With transition-state theory with Eckart tunneling on r2SCAN-D4//ωB97X-D3(BJ), we obtain for the gas-phase reaction HfCp2Cl2 + SiF(OH)(OSiH3)2 → Hf(OSiF(OSiH3)2)CpCl2 + CpH (second reactant: a molecular model of a silanol beside a fluoride; surface modeled: silica) (remark: not checked against measurements) a log10 of the bimolecular rate constant in cm³/(molecule·s) at 100 °C (high-pressure limit) of -21.6, a log10 of the bimolecular rate constant in cm³/(molecule·s) at 200 °C (high-pressure limit) of -20.8, a log10 of the bimolecular rate constant in cm³/(molecule·s) at 300 °C (high-pressure limit) of -20.2 and a log10 of the bimolecular rate constant in cm³/(molecule·s) at 400 °C (high-pressure limit) of -19.8.

Calculations on an O atom (bonded to 4 In at 2.09 to 2.31 Å) in amorphous In-Ga oxide (In:Ga = 1:1) (defect-free, quenched sample 3) with r2SCAN with semicore states (remark: such values missed their lab check; a learned potential made the glass; the sign means little, as η is near 1) yield an electric quadrupole coupling constant C_Q of the O-17 nucleus of 3.05 MHz.

Calculations on an isolated pair of neutral Be and Te atoms (lowest electronic state found, spin-unrestricted) with scalar-relativistic Hartree-Fock (remark: unlike r2SCAN's) yield a net number of unpaired electrons at 2 Å of 2.

With HSE, we obtain for polar orthorhombic Hf₀.₅Zr₀.₅O₂ (space group 29) with a cation-site Te fraction of 6.25% (at zero stress, single quasirandom Hf₁₅Zr₁₅Te₂O₆₄ supercell without domain walls, tensor axes: 1 long axis, 3 along P (P = 0 in fluorite)) (remark: not checked against measurements) a stiffness matrix element C44 of 93 GPa, a stiffness matrix element C55 of 86 GPa and a stiffness matrix element C66 of 119 GPa.

Calculations on a C atom (bonded to H, 2 C and Ru, and to Ru of the surface) of intact adsorbed (benzene)(1,3-cyclohexadiene)ruthenium on O(2×2)/Ru(0001) surface with hcp-site O at 1/4 ML coverage (θ = 0.99 nm⁻²) with r2SCAN ΔSCF on r2SCAN+rVV10 geometries (remark: not checked against measurements) yield a core-level C 1s binding-energy shift (relative to C bonded to H, 2 C and Ru in gaseous Ru(C6H6)(chd), 1.42, 1.43 and 2.13 Å from its heavy neighbours, after adding the adsorbate-free surface's work function) of -0.17 eV, an initial-state part of the C 1s shift (relative to C bonded to H, 2 C and Ru in gaseous Ru(C6H6)(chd), 1.42, 1.43 and 2.13 Å from its heavy neighbours, after adding the adsorbate-free surface's work function) of 1.92 eV and a final-state (screening) part of the C 1s shift (relative to C bonded to H, 2 C and Ru in gaseous Ru(C6H6)(chd), 1.42, 1.43 and 2.13 Å from its heavy neighbours, after adding the adsorbate-free surface's work function) of -2.09 eV.

With r²SCAN, we obtain for a dangling bond on a Si atom back-bonded to three Si atoms, with H added, near the interface between Al₂O₃ and Si(001) (0.6 Å from the bottom Al₂O₃/Si(001) interface (interface 2), on the Si side) (remark: one site in one model; this method missed its lab check) a length of the Si-H bond, charge 0 of 1.495 Å, an ω_e of the Si-H stretch, charge state 0 of 2138 1/cm, a Si-H stretch wavenumber with anharmonic correction, charge 0 of 2065 1/cm, a harmonic Si–deuterium stretch wavenumber, q = 0 of 1538 1/cm and a ν_anh(Si-D), charge 0 of 1500 1/cm.

Calculations on B_Sn in rutile SnO₂ with DD-RSH-CAM (remark: this method missed its lab check on levels) yield a zero-phonon transition energy for electron capture by the q = 0 defect of 1.47 eV, a Franck–Condon relaxation energy on electron trapping by the 0 charge state of 1.28 eV, an avg. phonon energy (e⁻ capture at q = 0) of 63 meV, a lower limit of the Huang-Rhys parameter for electron capture at q = 0 of 20.4 and a classical barrier for nonradiative electron capture in the 0 charge state of 0.01 eV.

Calculations on oxygen interstitial embedded in the layer of an unsupported 2H-WSe₂ monolayer with rev-vdW-DF2 (remark: not checked against measurements) yield a binding energy of the free neutral atom to the sheet (positive if bound) of 3.57 eV.

Calculations on a wurtzite AlN (0001) slab model (space group P63mc, 10 cation layers, no substrate) (2×2 periodicity, ion pairs adsorbed at 3 per 33 Å², OH⁻ on the positive side and H⁺ on the negative side) with r2SCAN+rVV10 (remark: the same calculation in HSE06 missed its lab check; sensitive to the arrangement of H; the k-mesh can miss a band edge) yield an ionisation energy from the bulk band edge (polarisation's positive face) of 6.44 eV and an ionization energy (IE) from the bulk VBM at the face with negative polarization charge of 3.69 eV.

With RPBE-D3//r2SCAN+rVV10, we obtain for AlEt3 adsorbed on hydroxylated monoclinic ZrO2(-111), with 4.5 bridging OH per nm² (not dissociated, surface concentration 0.75E14 cm-2) (remark: not checked against measurements; counts from the monomer, though the vapour can be largely dimers; a bond of the surface opens) a binding energy to the surface (negative if bound) of -1.92 eV.

With rev-vdW-DF2, we obtain for CH₃C(C)(CH₃)NH₂(ads) → CH₃C(C)(CH₂)NH₂(ads) + H(ads) on the Co(0001) surface (remark: this method missed its lab check; the barrier may be too low, as DFT didn't follow the whole path) an energy barrier for the surface reaction from the adsorbed initial state of 1.18 eV.

With r2SCAN+rVV10, we obtain for the reaction C=C + HF → C(F)-CH of one molecule with one C=C bond in hydrogenated amorphous carbon with 36 atomic percent hydrogen (simulated as C₉₆H₅₄) (at one 1.34 Å bond picked as typical, with the attacked C bonded to 3 C, and the double bond's other C to 1 H and 2 C at angles of 118° and 118° to the bond) (remark: barely checked against measurements; the glass is a bond-switching model; probably about 0.2 eV too low, to judge by coupled cluster on molecules) a transition-state energy relative to the gas-phase molecule and pristine glass of 1.78 eV and an activation energy E_a from the lowest-energy pre-reaction state at the bond of 0.80 eV.

With r2SCAN on r2SCAN+rVV10 geometries, we obtain for intact adsorbed NO on clean Ir(111) (θ = 0.98 nm⁻²) an adsorbate-modified work function of 5.76 eV.

With rev-vdW-DF2, we obtain for substitutional defect N_Se in an unsupported 1T-PtSe₂ sheet one monolayer thick (remark: a lower bound, as the guest's own compounds aren't counted; not checked against measurements) an energy of formation when neutral, platinum-rich, taking nitrogen from N₂ gas of 2.66 eV and an energy of formation when neutral, selenium-rich, taking nitrogen from N₂ gas of 3.10 eV.

Calculations on the gas-phase dissociative electron attachment e⁻ + Se(OMe) → Se⁻ + OCH3 with B2GP-PLYP-D3(BJ)//ωB97X-D3(BJ) (remark: not checked against measurements) yield a thermochemical reaction threshold ΔE(0 K) of 0.43 eV.

With PBEsol + non-self-consistent spin-orbit coupling, we obtain for a free-standing (111) slab, 4.07 nm thick, of Pt in Fm-3m (18-atomic-layer film with current flowing along [1-21] at 300 K) (remark: not checked against measurements) a ballistic electrical conductance per unit transverse length of 78.5 G₀/nm, a ballistic conductance per unit area of 1.50 ×10¹⁵ S/m², a specific ballistic conductance (G/A) divided by its bulk value of 0.843 and a (σ/τ)/(σ/τ)_bulk at equal constant τ of 0.747.

With transition-state theory on ωB97M-V//r2SCAN+rVV10, we obtain for the reaction O-H* + Ru(tmm)(CO)3 → O-Ru(CO)3(tmm·H)* (Ru(tmm)(CO)3 = tricarbonyl(trimethylenemethane)ruthenium) at a full inhibitor layer of trimethoxy(propyl)silane (bound by Si(nPr)(OMe)3 + H* → SiC5H13O2* + CH4O; 1.6 per nm²) on non-crystalline Ta₂O₅ with 4.7 surface OH groups per square nanometer (1.27 nm² supercell, gas pressure 10 Pa) (remark: not checked against measurements; a higher saddle may lie on the way; an unconfirmed saddle; one patch of a glass that a learned potential made; the slab has a lower form; with estimated vibrations) an Arrhenius activation energy of the surface reaction starting from the adsorbed state at 250 °C of 1.43 eV, a log k (base 10, k in s⁻¹) for the surface reaction from the adsorbed state at 250 °C of -0.5, a log10(k_rev/s⁻¹) at 250 °C of -0.9 and a log10 of the forward turnover frequency in s⁻¹ at 250 °C, neglecting the reverse reaction of -8.0.

Calculations on the aqueous cleavage of the Si-O bond of Si(CH3)(OH)2-OSiH3 (a cluster model of a low-k organosilicate) by water (helped by H2PO4⁻) (3 further explicit waters, etchant at 1 mol/L, associative path) with PBE0-D3(BJ)/SMD//B3LYP-D4 (remark: this method missed its lab check; in ωB97M-V/SMD it lies below a neighboring minimum, so is no barrier from that side) yield a first transition-state free energy with respect to infinitely separated reactants (silicon–oxygen bond formation and hydrogen transfer, 25 °C) of 68.2 kJ mol⁻¹ and a free energy of the second transition state (Si–O bond breaking and hydrogen transfer) with respect to the isolated reactants at 25 °C of 77.4 kJ mol⁻¹.

With rev-vdW-DF2, we obtain for adsorbed Cr(CO)₆ on bare W(110) (coverage 0.88 per nm², reacted: split into CrC5O5 (on W) and CO (on W), 1 Cr-C bond opened) (remark: the same calculation in r2SCAN+rVV10 missed its lab check; other products may be lower) an adsorption energy of the reacted state relative to the gas-phase molecule (negative if exothermic) of -5.15 eV.

With rev-vdW-DF2, we obtain for CH₃CHCH₂(ads) → CH₂CHCH₂(ads) + H(ads) on Si-terminated IrSi(011) (axes b < a < c) (remark: this method missed its lab check) an energy barrier for the surface reaction from the adsorbed initial state of 0.67 eV and a saddle-point energy with respect to the gaseous reactant of -0.49 eV.

With HSE06 on r2SCAN+rVV10 geometries, we obtain for the SnS-type GeSe monolayer (biaxial strain ε = +2%, relaxation started from a polar configuration) (remark: not checked against measurements) a calculated energy band gap of 2.21 eV.

Calculations on an H atom (neighbours Ga at 1.69 Å (which has 3 O), Zn at 1.71 Å (3 O); nearest O at 2.73 and 2.81 Å) at an O vacancy holding one H (charge 0; as H on metal; the missing O was bonded to 2 Ga and 1 Zn; nearest metals Zn at 1.6 Å, Ga at 1.8 Å, Zn at 3.0 Å, Ga at 3.0 Å and Zn at 3.4 Å) in amorphous Ga-Zn mixed oxide with a molar Ga-to-Zn ratio of 1:2 with LAK on r2SCAN geometries (remark: a learned potential made the glass; this form is never the stable one in HSE06) yield a l = 0 component of the spin population in the atom's PAW augmentation sphere of 0.000 electrons.

With rev-vdW-DF2, we obtain for CH3C(C)CH3 adsorbed on Si-terminated Mo5Si3(110) a minimum bond length from adsorbed-species carbon to surface silicon of 1.87 Å, a minimum bond length from adsorbed-species carbon to surface molybdenum of 2.32 Å and a longest intra-adsorbate C-C bond length of 1.51 Å.

With r2SCAN+rVV10, we obtain for RuAl (110) surface, bare before adsorption, with 1.0 × 10¹⁴ O atoms/cm² adsorbed (cell area 1.00 nm²) (remark: r2SCAN+rVV10's magnetism here may be an artefact; this method missed its lab check on level shifts) a work function of 4.95 eV and a ΔWF vs. unmodified surface of 0.12 eV.

Calculations on a vacuum-separated HfO₂ (100) slab containing 8 cation planes and constructed from the non-centrosymmetric orthorhombic structure (space group Pca2_1) (polar c axis, optimized in-plane lattice constants, as-cut surface areas used, unpassivated) with HSE06 on r2SCAN+rVV10 geometries (remark: not checked against measurements; the k-mesh can miss a band edge) yield an average bulk-based EA of the two surfaces of 2.88 eV.

Calculations on thermal ALD growth of Rh on the Rh(111) surface with (η5-C5H5)Rh(η4-C4H6), NH₃ and H₂ pulsed in that order (doses: 10 Pa for 2 s then 100 Pa for 10 s then 100 Pa for 10 s, with 5 s purges) with a mean-field microkinetic model on rev-vdW-DF2 (worse than guessing on published processes) (remark: this model missed its lab check; the precursor already loosens a ligand as it lands; the model has no sink for the precursor's carbon, so any that stays limits growth; self-limited growth) yield a net Rh deposition per ALD cycle at 300 °C of 1.8 atoms/nm² and a net Rh deposition per ALD cycle at 400 °C of 1.8 atoms/nm².

With rev-vdW-DF2, we obtain for O atom adsorbed on the Mo(110) surface (remark: this method missed its lab check) a formation energy with H₂O(g) and H₂(g) as reference states of -1.82 eV.

With rev-vdW-DF2, we obtain for the band of the antisymmetric Si-O stretch of O bonded to two Si (one mode per cell) at the reacting site before the step O-SiH2I* + H2O → O-SiH2(OH)* + HI (earlier: SiH2I2 binds at O-H and loses I as HI) on α-cristobalite SiO2(101) with 4.9 single silanols per nm² (1.6 nm² cell) (remark: such values missed their lab check in r2SCAN+rVV10) a vibrational frequency in the harmonic approximation of 1131 1/cm.

With r²SCAN, we obtain for C_i near the SiO₂/4H-SiC interface, polar (0001) and (000-1) faces (2.4 Å into the 4H-SiC from interface 2, the C face, (000-1), of 4H-SiC against SiO2, bonded to 2 C at charge +2, bonded to 2 C + 2 Si at charge -2) (remark: one site in one model; shallow levels aren't counted) an equilibrium defect charge at E_F − E_V = 0, referenced to the 4H-SiC valence band of 2 e and a stable defect charge in the n-type limit (E_F = E_CBM) of 4H-SiC of -1 e.

With r²SCAN, we obtain for Mo/Si-terminated A15 Mo3Si(100) under a thin melt-quenched TiN layer (layer areal density 44 atoms/nm², average of 2 samples, 95 Å² in-plane cell) (remark: not checked against measurements; a learned potential made the layer; so thin a layer can crystallize, which makes the result depend on the cell) a share of surface-reflected electrons that conserve k∥ of 0.42 and a fraction of electron reflection that is interband of 0.62.

Calculations on the reaction Ti(NH2)Br3* → Ti(HBr)(NH)Br2* on N/Ti-terminated TiN(100) with rev-vdW-DF2 yield a breaking N-H bond distance at the TS of 2.51 Å, a Br–H distance in the transition state, forming bond of 1.44 Å, an imaginary frequency of the transition state (magnitude, rigid slab) of 197 1/cm, a net Bader charge of the adsorbate at the transition state of -0.55 e and a ZPE difference between transition state and initial state of -0.19 eV.

With GGA-PBEsol, we obtain for silicon atoms randomly occupying niobium lattice sites in NbSi₂ in P6₂22 (12.2 defects per 100 lattice sites, i.e. 37% of the Nb sublattice) (remark: the lattice partly rebuilt itself on relaxing) an rms displacement u_rms of atoms from their lattice sites of 0.51 Å and a largest principal strain against the perfect crystal at equal volume (in any cell, uncertain by up to 2 points) of 1.1 %.